First-principles data

- W(110) with 0.9 F per nm² on its terrace, etch step *WOF3 + *F → WOF4(g) (the W is an adatom, and takes F from the terrace), 1.13 nm² cell: rev-vdW-DF2//r2SCAN+rVV10 (remark: not checked against measurements; a higher saddle may lie on the way) activation barrier 0.83 eV, reverse barrier (from the adsorbed products) 0.17 eV, overall barrier (largest rise from any state to a later one, desorption included) 3.47 eV
- (101) face of alpha-cristobalite SiO2 carrying 4.9 hydroxyls per square nanometre as single silanols, Hf atom (in C12H14Hf; bonded to 10 C, and to O of the surface) of the adsorbed product of the step O-Hf(MeCp)2(OMe)* + H → O-Hf(MeCp)2* + MeOH (earlier: Hf(MeCp)2Me(OMe) binds at O-H and loses Me as CH4), at a coverage of 0.61/nm²: r2SCAN on r2SCAN+rVV10 geometries (remark: the product may have lower forms) Bader charge of Hf (ground state) 1.87 e, Bader charge of Hf (with the core hole, counting its charge) 1.88 e, local spin moment of Hf (ground state) 0.80 μB, local spin moment of Hf (with the core hole) 1.08 μB, adsorbate's gain of Bader electrons with the core hole (which overstates the charge transfer) 0.17